DFT results

MnOTe (space group Imm2), +2% biaxial strain in the (001) plane by MACE-MPA-0 (machine-learned potential) → volume 24.3 Å³ per atom